DFT results

We ran r²SCAN+rVV10, Reuss's bound at 300 K on BiInTe₂ (space group R3̄m) and found that its r2SCAN Reuss-averaged bulk modulus at room temperature is 32.7 GPa.

When a (112̄3)-oriented surface of Mg₉Sn₅ (space group P6₃/m) is calculated with r2SCAN (remark: on (11−23), C next to Mg, H to Sn), the r2SCAN activation energy for CH₄ dissociation from the gas phase is 1.553 eV, the E_TS for CH₄ dissociation in r2SCAN is 1.55 eV and the r2SCAN energy of CH₄ fragments coadsorbed on neighboring sites is 0.89 eV.

When La4OsSi5O18 (space group P1) is calculated with HSE06, the theoretical direct band gap is 2.73 eV.

We ran r²SCAN, for its lowest face on CoTeO4 (space group P21/c) and found that its surface formation energy per unit area is 0.78 J/m^2 and its ionization potential of the surface is 6.59 eV.

We ran DD-r²SCANH with spin-orbit coupling on AcGaO₃ (space group Pm3̄m) and found that its theoretical energy gap is 5.9 eV.

We ran r2SCAN on a (101̄)-oriented surface of Zr₂SeS₂ (space group C2/m) and found that its work function Φ is 4.0 eV.

We ran r2SCAN on a (110)-oriented surface of FeNiPt₂ (space group P4/mmm) and found that its E_surf is 2.3 J/m^2.

We ran r2SCAN on BaSrCaWO₆ (space group Pc) and found that its shear modulus of elasticity is 60 GPa and its Young's modulus is 155 GPa.